Computed values

Compound; Symmetry; System; Functional; Remark; WF [eV]
PtAl3; Pnma; (100) surface, 6.8 Å film; DFT-PBEsol; -; 4.11
Zn3Al; R-3m; (11-20) surface, 5.6 Å film; DFT-r2SCAN; -; 4.28
(010) CuGe2P3 surface; Imm2; 11.3-Å-thick slab; DFT-PBEsol; -; 4.92
(100) FeRh2Co surface; I-4m2; 5.5-Å-thick slab; DFT-PBEsol; -; 4.88
Y2PTe; P63/mmc; (11-20) surface, 10.1 Å film; DFT-PBEsol; -; 3.37
(110) Sc3Ni2Ga surface; P4/mmm; 11.2-Å-thick slab; DFT (LDA); -; 3.80
(11-20) BaIrO3 surface; P63mc; 11.4-Å-thick slab; DFT-r2SCAN; doubtful; 4.19
(010) Sc3Rh surface; Pnma; 8.4-Å-thick slab; optPBE-vdW; -; 3.14
(11-20) In3AlP4 surface; R-3m; 5.7-Å-thick slab; DFT-r2SCAN; -; 4.82
(100) LaPdSi surface; I41md; 8.5-Å-thick slab; DFT-HSE06; -; 3.25
(010) RhPtGe2 surface; Pmn21; 11.1-Å-thick slab; DFT-PBEsol; -; 4.80
Ga4NAs2Sb; I-42m; (100) surface, 13.8 Å film; DFT (LDA); -; 4.91
(100) Nb4W5 surface; I4/mmm; 4.8-Å-thick slab; HISS; -; 3.75
(110) WMo2Ge4Si2 surface; Fmm2; 8.0-Å-thick slab; DFT-HSE06; -; 4.76
(010) Sc6Sb5Te surface; C2/m; 18.5-Å-thick slab; DFT-r2SCAN; -; 4.05
(100) VFePt2 surface; Pmmn; 4.3-Å-thick slab; DFT-PBEsol; doubtful; 5.07